Calculations on cubic MnN2O6 in Pa-3, #205 (+2% strain applied along the [111] axis) with DFT-PBE yield a net magnetic moment μ of 0.56 μB per atom. With PBE+U, we obtain for orthorhombic SrVGe2O7 in Cmcm, #63 a net magnetic moment μ of 0.09 μB per atom.